With scalar-relativistic r²SCAN, we obtain for an isolated pair of neutral P and Ge atoms (lowest electronic state found, positive if the Ge end is positive) a dipole at 0.2 Å internuclear separation of -0.03 D, a dipole at 0.25 Å internuclear separation of -0.17 D, a dipole at 0.3 Å internuclear separation of -0.21 D, a dipole at 0.35 Å internuclear separation of -1.74 D, a dipole at 0.4 Å internuclear separation of -2.79 D and a dipole at 0.45 Å internuclear separation of -1.00 D.
With scalar-relativistic r²SCAN, we obtain for a single gas-phase pair of neutral Be and Co atoms (lowest electronic state found, positive if the Co end is positive) a dipole at 1.4 Å internuclear separation of 1.05 D, a dipole at 1.5 Å internuclear separation of 1.20 D and a dipole at 1.6 Å internuclear separation of 1.43 D.
Calculations on an isolated pair of neutral Ga and Kr atoms (lowest electronic state found, positive if the Kr end is positive) with scalar-relativistic r²SCAN yield a dipole at 0.25 Å internuclear separation of 0.06 D, a dipole at 0.3 Å internuclear separation of 5.19 D, a dipole at 0.35 Å internuclear separation of 4.80 D, a dipole at 0.4 Å internuclear separation of 3.72 D, a dipole at 0.45 Å internuclear separation of 2.15 D and a dipole at 0.5 Å internuclear separation of 1.41 D.
With ωB97M-V without VV10//ωB97X-D3(BJ), we obtain for gaseous SiF3(OMe) (name: trifluoro(methoxy)silane) a permanent electric dipole moment of 2.47 D.
Calculations on gaseous ZnH(C2H5) with ωB97X-D3(BJ) yield a magnitude of the dipole moment of 0.54 D.
With scalar-relativistic r²SCAN, we obtain for a single gas-phase pair of neutral Si and Bi atoms (lowest electronic state found, positive if the Bi end is positive) a dipole at 0.6 Å internuclear separation of 1.46 D, a dipole at 0.7 Å internuclear separation of -0.13 D, a dipole at 0.8 Å internuclear separation of 2.01 D, a dipole at 0.9 Å internuclear separation of 2.02 D, a dipole at 1 Å internuclear separation of 1.56 D and a dipole at 1.1 Å internuclear separation of 1.13 D.
Calculations on gaseous Mo(N(SiH3)2)Cl4 with ωB97X-D3(BJ) yield a magnitude of the dipole moment of 4.82 D.
With scalar-relativistic r²SCAN, we obtain for an isolated pair of neutral Ni and Ga atoms (lowest electronic state found, positive if the Ga end is positive) a dipole at 0.6 Å internuclear separation of 0.80 D, a dipole at 0.7 Å internuclear separation of -0.63 D, a dipole at 0.8 Å internuclear separation of -0.16 D, a dipole at 0.9 Å internuclear separation of -0.17 D, a dipole at 1 Å internuclear separation of -1.17 D and a dipole at 1.1 Å internuclear separation of -0.87 D.
With PBE0-D3(BJ), we obtain for gaseous ZrI(NMe2)3 a permanent electric dipole moment of 4.05 D, a HOMO energy, E_HOMO of -6.48 eV, a computed HOMO-LUMO energy gap of 6.06 eV, a ZPE of 643.2 kJ/mol, a standard entropy S° at 298 K of 569 J/(mol K) and a harmonic frequency of the mode with the highest IR intensity of 2982 cm^-1.
Calculations on an isolated pair of neutral Rb and Lu atoms (lowest electronic state found, positive if the Lu end is positive) with scalar-relativistic r²SCAN yield a dipole at 0.8 Å internuclear separation of -3.33 D, a dipole at 0.9 Å internuclear separation of -2.32 D, a dipole at 1 Å internuclear separation of -1.56 D, a dipole at 1.1 Å internuclear separation of -1.21 D, a dipole at 1.2 Å internuclear separation of -0.27 D and a dipole at 1.3 Å internuclear separation of -0.25 D.
Calculations on gaseous GeH2Br2 with PBE0-D3(BJ) yield a permanent electric dipole moment of 1.72 D, a HOMO energy, E_HOMO of -8.46 eV, a computed HOMO-LUMO energy gap of 6.95 eV, a ZPE of 46.6 kJ/mol, a standard entropy S° at 298 K of 323 J/(mol K) and a harmonic frequency of the mode with the highest IR intensity of 752 cm^-1.
Calculations on gaseous Mo(O)EtCl (name: chloro(ethyl)oxomolybdenum) with ωB97M-V without VV10//ωB97X-D3(BJ) (remark: a ground state's spin is unsure) yield a permanent electric dipole moment of 3.86 D.